- the reaction SiF2CH3* → SiFCH3* + F* on Mo/Si-terminated tetragonal MoSi2(110): harmonic transition-state theory on rev-vdW-DF2 (remark: this method missed its lab check on barriers) log10 of the forward rate coefficient in s⁻¹ at 200 °C 6.5, log10 of the forward rate coefficient in s⁻¹ at 300 °C 7.6, log10 of the forward rate coefficient in s⁻¹ at 400 °C 8.4, common logarithm of the rate constant of the back reaction in s⁻¹ per site, at 300 °C and unit coverages 11.6
- adsorbate-free Rh(111), band of the skeletal bend at CH bonded to two C and Co (mixed with the antisymmetric Co-C stretch of CH bonded to two C and Co; 2 modes per cell) at the reacting site after the step CoCp(CO)2 → Co(C5H5)(CO)* + CO*, 1.0 nm² cell: r²SCAN+rVV10 (remark: such values missed their lab check in r2SCAN+rVV10; the product may have lower forms) harmonic vibrational frequency (intensity-weighted average) 590 cm⁻¹, harmonic vibrational frequency upon H-to-D isotopic substitution 518 cm⁻¹
- reaction in which H2SO5 oxidizes the Si-Si bond of the silicon model cluster SiHF2-SiH3 in water, 3 further explicit waters, etchant at 1 mol/L, its parts already together, multistep oxidation: PBE0-D3(BJ)/SMD//B3LYP-D4 (remark: this method missed its lab check; the change with temperature is unreliable) per-bond log10 TST rate (rate in s⁻¹) for 1 M preassociated etchant at T = 80 °C 2.7, per-bond log10 TST rate (rate in s⁻¹) for 1 M preassociated etchant at T = 130 °C 2.7
- ZrSiO4 [I41/amd], Al on Si's site next to interstitial H, charge -1, spin 1/2, about C1 symmetry, nucleus: O with 1 Si at 1.60 Å and 2 Zr at 2.19 to 2.20 Å, 2.19 Å from the atom with the most spin: HSE06 (remark: this charge is never the stable one) oxygen-17 hyperfine interaction tensor eigenvalue closest to zero 1.32 MHz, ¹⁷O principal hyperfine coupling constant (middle by magnitude) 7.38 MHz, ¹⁷O principal hyperfine coupling constant (largest in magnitude) 7.83 MHz, core correction A1c to the ¹⁷O Fermi-contact hyperfine coupling 0.80 MHz
- diffusion of the Si vacancy along the coincidence interface of Si-terminated NiSi2(111) with O-terminated α-quartz SiO2(0001), matched at 7:4 surface cells, rotated by 19.1°, SiO2 strained by 2.4% and 2.4%: r2SCAN (remark: this method missed its lab check; an idealized interface) E_seg relative to the same defect in bulk NiSi2 (negative = bound) 0.51 eV
- (111)-oriented SrTiO3/BaTiO3 perovskite superlattice, 3 and 1 cation planes in turn, stress-free, space group Cm, pseudocubic axes a ≤ b ≤ c, single domain at 0 K and fixed strain: PBEsol (remark: the same calculation in r2SCAN+rVV10 missed its lab check; functionals disagree over twofold along one direction; the cell is polar, so this may be a frozen ferroelectric's response; its symmetry isn't settled; omits the quantum motion that keeps real SrTiO3 non-polar) static dielectric constant along a 205, b-axis static dielectric constant 205
- β-Si3N4 [P63/m], Mg on Si's site next to Ti on Si's site, net spin 1 μB at charge +1 and 0 μB at charge 0: HSE06 (0/+1) defect level above the top of the valence band 0.16 eV, (0/+1) defect level below the bottom of the conduction band 5.60 eV
- BMe3 adsorbed on bare monoclinic HfO2(-111), coverage 0.76 per nm², intact: r²SCAN+rVV10 E_def,surf 0.28 eV, adsorbate preparation energy 1.10 eV, interaction energy between the deformed adsorbate and the deformed surface -2.76 eV, nonlocal dispersion contribution to the adsorption energy -0.49 eV
- GaAs [F-43m], Mn on Ga's site at the Ga core of the perfect 60° dislocation, Burgers vector 1/2⟨110⟩, line along ⟨110⟩, glide plane (111), core structure: glide set, with a 5/7 ring and a single period, one defect per 16.0 Å of line: r2SCAN (remark: this method missed its lab check in Si; includes the potential of a charged line, which depends on the cell) defect–dislocation interaction energy at defect charge q = -1, with attraction counted as positive 0.57 eV
- amorphous In-Zn oxide (In:Zn = 1:5), O atom (neighbours Zn at 1.95 Å (which has 4 O), Zn at 1.96 Å (4 O), Zn at 2.17 Å (5 O), In at 2.18 Å (6 O); 3.18 Å from the defect) at an O vacancy holding one H (charge +1; as H on metal; the missing O was bonded to 4 Zn; nearest metals Zn at 1.9 Å, Zn at 2.0 Å, Zn at 2.1 Å, Zn at 3.1 Å and Zn at 3.1 Å): LAK ΔSCF on r²SCAN geometries (remark: not checked against measurements; a learned potential made the glass; without the cell's charged background, about 0.2 eV higher per unit of positive charge) XPS chemical shift ΔEb of the O 1s level relative to its mean in the defect-free film -0.62 eV
- the reaction Ru(EtCp)2* → Ru(cyclo[C(CH2CH3)CCHCHCH])(EtCp)* + H* on Ru(10-15) precovered with 11.8 H per nm², 1.69 nm² cell: harmonic transition-state theory on rev-vdW-DF2 (remark: this method missed its lab check on clean surfaces' barriers; an adsorbate's ring lies on the surface, and has nearly left its metal; an adsorbed state may be short-lived; may be too fast, as any rise to the separated fragments isn't counted) log10 of the forward rate coefficient in s⁻¹ at 200 °C 4.4, log10 of the forward rate coefficient in s⁻¹ at 300 °C 6.0, log10 of the forward rate coefficient in s⁻¹ at 400 °C 7.1
- cubic aluminum arsenide [F-43m], in shear on (110) along [001], other stresses relaxed: PBEsol (remark: the same calculation in r2SCAN missed its lab check; the crystal gives way abruptly) τ_ideal (true shear stress, first peak) 13.1 GPa
- α-cristobalite SiO2(101) with 4.9 single silanols per nm², band of the O-H stretch of hydrogen-bonded OH bonded to Si (the lower in wavenumber of 2 such; one mode per cell) at the reacting site after the step O-H* + SiMe3(NC4H8) → O-SiMe2(NC4H8)* + CH4, 1.6 nm² cell: PBEsol (remark: not checked against measurements; the product may have lower forms; rough, from few k-points) in-plane infrared intensity Ix + Iy per cell 1300 km/mol
- wurtzite gallium(III) nitride [P63mc], Ge–Li complex (GeGa–LiGa), net spin 2 μB at charge +1 and 1 μB at charge 0: DD-r²SCAN + one-dimensional multiphonon theory with HSE06 coupling (remark: the carrier changes its orbital on the way; from an extrapolated curve; such values missed their lab check badly, and real capture can be far faster) direct non-radiative multiphonon capture cross-section for holes at 300 K, defect initially in charge state 0 3.2e-15 cm²
- reaction H2* → 2 H* on Al-terminated Al3Ta(110) precovered with 8.6 CH3 per nm², 1.4 nm² cell: r²SCAN+rVV10//rev-vdW-DF2 (remark: the same calculation in rev-vdW-DF2 missed its lab check on clean surfaces' barriers; the layer has a lower arrangement that the search missed; the saddle is mainly another motion than the bond's breaking) forward barrier Ea,fwd, referenced to the adsorbed reactant 0.70 eV, apparent activation energy relative to the gas-phase reactant 0.65 eV
- Co(CO)3(NO)* ⟶ Co(CO)2(NO)* + CO* on Al/Co-terminated CoAl(110) with a CH3CH(CH2)CH3 areal density of 2.2 per nm², 0.91 nm² cell: RPBE//rev-vdW-DF2 (remark: an adsorbed state may be short-lived; it may split as it lands; the saddle is mainly another motion than the bond's breaking; the top lies below the separated reactants or products) forward barrier Ea,fwd, referenced to the adsorbed reactant -0.02 eV
- diamond cubic silicon, Bi–Sb complex (BiSi–SbSi), net spin 0 μB at charge +2 and 1 μB at charge +1: HISS (remark: the pair isn't bound at some charges; such values missed their lab check) lattice relaxation energy in charge state +2, starting from the relaxed structure of charge state +1 0.04 eV, HR factor, q = +2, starting at the q = +1 geometry 2.7, ħΩ (charge +2, +2/+1 configuration coordinate) 15 meV, lattice relaxation energy in charge state +1, starting from the relaxed structure of charge state +2 0.03 eV, HR factor, q = +1, starting at the q = +2 geometry 2.4, ħΩ (charge +1, +2/+1 configuration coordinate) 13 meV
- gas-phase ion-pair formation e⁻ + Hf(NiPr2)(OMe)3 → Hf(OMe)3⁻ + NiPr2⁺ (rearranged) + e⁻: PBE0-D3(BJ)//ωB97X-D3(BJ) (remark: not checked against measurements) thermochemical onset at 0 K 8.17 eV
- In-Ga-O in the amorphous phase (In:Ga at. ratio 2:1), H atom (of a hydroxyl; nearest O at 0.974 and 2.08 Å; its O has In at 2.17 Å (which has 6 O), In at 2.20 Å (6 O), In at 2.27 Å (6 O)) at an O vacancy holding two H (charge +2; as one H on metal and a hydroxyl; the missing O was bonded to 1 In and 2 Ga; nearest metals Ga at 2.0 Å, Ga at 2.1 Å, In at 2.4 Å, In at 3.0 Å and Ga at 3.7 Å): r2SCAN (remark: such values missed their lab check, which had only other elements; a learned potential made the glass) ²H NMR quadrupolar coupling parameter C_Q 0.271 MHz, asymmetry ηQ of the quadrupole coupling tensor 0.01
- Zr at the coincidence interface of Ir(111) with Ta-terminated WC-type TaN(0001), one solute atom per 1.02 nm², matched at 16:13 surface cells, rotated by 13.9°, TaN strained by 2.7% and 2.7%: r2SCAN (remark: not checked against measurements; an idealized interface, with no sites tried inside the TaN; the host has moments that may be an artifact; the conductor would break within itself first) solute free-surface segregation energy, Ir fracture surface vs bulk Ir substitutional site (negative if favourable) -0.65 eV
- elementary reaction WOF4* → WF4* + O* on Si-terminated WSi2(112) (tetragonal phase) at a preadsorbed Si coverage of 14.5 nm⁻², 1.24 nm² cell: harmonic transition-state theory on RPBE//rev-vdW-DF2 (remark: the search may have missed a lower arrangement of the layer; only an estimate, as no saddle converged; may be too fast, as any rise to the separated fragments isn't counted) log10 γ at 300 °C, γ = reaction probability per gas-surface collision -13.2
- wurtzite AlN [P63mc], C on N's site next to Ti on Al's site, charge -1, spin 1/2, about Cs symmetry, nucleus: Ti with 1 C at 1.93 Å and 3 N at 2.02 to 2.10 Å, part of the defect and with the most spin: HSE06 (remark: transition-metal guests' couplings missed their lab check; much of the isotropic part may be the PAW potential's error; the orbital term is left out, and may be large) isotropic part of the ⁴⁷Ti hyperfine tensor 39.6 MHz
- monoclinic ZrO2 [P21/c], Si on Zr's site next to Ti on Zr's site, charge +1, spin 1/2, about C1 symmetry, nucleus: O with 1 Si at 1.67 Å and 2 Zr at 2.46 to 2.64 Å, 2.14 Å from the atom with the most spin: r²SCAN on HSE06 geometries (remark: a lower, rearranged state exists; in a test radical the isotropic part was over 25% off the all-electron value) isotropic ¹⁷O hyperfine constant A_iso -89.7 MHz, electron–nuclear dipolar coupling constant T for ¹⁷O (A∥ = A_iso + 2T) -65.7 MHz
- amorphous InGaZnO4 of low density (5.24 g/cm³), O atom (bonded to 2 Ga and 1 Zn; 3.08 Å from the defect) at an O vacancy with one H 2.5 Å away (charge -1; as H on metal; the missing O was bonded to 2 In and 2 Zn; the metals nearest to the vacant site are In at 1.7 Å, Zn at 1.8 Å, In at 2.1 Å, Zn at 2.3 Å and Ga at 3.4 Å): r2SCAN (remark: such values missed their lab check; a learned potential made the glass; it may ionize in a larger cell; metals trap two of the electrons, and in HSE06 such forms are almost never as stable as charge +1) ¹⁷O C_Q 5.23 MHz, asymmetry ηQ of the quadrupole coupling tensor 0.83
- chlorinated α-Al2O3(0001), with 5.1 terminal Cl and 5.1 bridging OH per nm², etch step *AlCl + HF(g) → *AlCl-F + H (on 1 O) (HF splitting its H-F bond), 1.37 nm² cell: r²SCAN+rVV10 (remark: not checked against measurements; the saddle may be that of another motion) activation energy from the adsorbed state 0.27 eV, transition-state energy relative to the separated reactants -0.26 eV, reverse barrier 0.21 eV
- 4H-SiC(0001), with one H on each top Si atom, band of the torsion of CH3 bonded to Si (2 modes per cell) at the reacting site after the step Si-H* + SiMe3(NMe2) → Si-SiMe3* + HNMe2, 1.0 nm² cell: PBEsol (remark: not checked against measurements; the product may have lower forms; less sure, as it couples to atoms that were held) IR intensity per cell from the dynamic dipole normal to the surface 0.6 km/mol
- amorphous InGaZnO_x (In/Ga/Zn molar ratio 2/1/2), O atom (bonded to 3 In and 1 Zn; 2.77 Å from the defect) at an O vacancy (charge +2; the missing O was bonded to 2 In and 1 Zn; nearest metals In at 2.2 Å, In at 2.3 Å, Zn at 2.5 Å, Zn at 2.9 Å and Ga at 3.5 Å): LAK on r²SCAN geometries (remark: such values missed their lab check; a learned potential made the glass) ¹⁷O C_Q -2.56 MHz
- tetragonal P42/nmc Hf0.5Zr0.5O2 with Sr substituting 6.25% of the cation sites and charge-compensating vacancies on 3.12% of the O sites, clamped to the polar phase's (001) plane at +2% biaxial strain, in its own lowest orientation, one quasi-random Hf15Zr15Sr2O62 cell: r²SCAN+rVV10 (remark: the tetragonal cell is distorted, and is tetragonal only on average) ρ 7.734 g/cm³, effective polar-mode frequency 245 cm⁻¹
- periclase (magnesia), Na–H complex (Na(Mg)–H(i)), charge -1, spin 1/2, about C3v symmetry: PBEsol on HSE06 geometries (remark: this charge is never the stable one) total hydrogen spin population 0.48 electrons, total magnesium spin population 0.05 electrons, total sodium spin population 0.00 electrons, total oxygen spin population 0.47 electrons
- wurtzite GaN with Li on 4.17% of the cation sites and Ta on 4.17% of the cation sites, stress-free, one quasi-random Ga44Li2Ta2N48 cell: PBEsol (remark: not checked against measurements) electromechanical coupling factor kt² 1.9 %
- single H atom adsorbed on clean InP(110): PBEsol (remark: not checked against measurements) E_ads (vs. isolated atom, negative = bound) -2.050 eV
- outward diffusion of O at the TiN(100) surface, the most weakly bound atom of an adsorbed layer of 5.6 O atoms/nm² (4 per cell), with the others left on the surface, from its most stable site up to 2.15 Å deep to that on the surface: BEEF-vdW + harmonic transition-state theory on rescaled rev-vdW-DF2 geometries and vibrations (remark: not checked against measurements; a host atom moved far off its site; a lower route may have been missed) decimal logarithm of the rate constant k in reciprocal seconds at 200 °C 10.2, decimal logarithm of the rate constant k in reciprocal seconds at 300 °C 10.6, decimal logarithm of the rate constant k in reciprocal seconds at 400 °C 10.9